Simulation summary

formula; space group; system; method; net magnetic moment μ [μB per atom]
tetragonal B4 Fe4 Pd1 Pt1; P4/m; ferromagnetic (001) planes stacked antiferromagnetically; WC; 0.00
monoclinic K4 Ni1 O4; C2/m; ferromagnetic (110) planes stacked antiferromagnetically; PBEsol; 0.00
trigonal Al3 Hf2 Mn4; P-3m1; in the Ti2Mn4Al3 lattice; PBEsol+SOC; 0.33
rhombohedral Ni1 O1; R-3m; under uniaxial strain of +1.5% in the [1-100] direction, other dimensions fixed; HSE06; 0.00